{"compound": "ordered Ga0.625Al0.375P0.5As0.5", "space_group": "R3m", "system": "+1% biaxial strain parallel to (10-10)", "method": "MACE-MPA-0 (machine-learned potential)", "volume [Å³ per atom]": 22.4}
{"compound": "Nb7Co6 μ phase", "system": "+2% biaxial strain parallel to (0001), zero out-of-plane strain", "method": "PBE", "near-Fermi-level density of states (DOS, window half-width ≈ 0.4 eV) [states/eV per atom]": 1.103}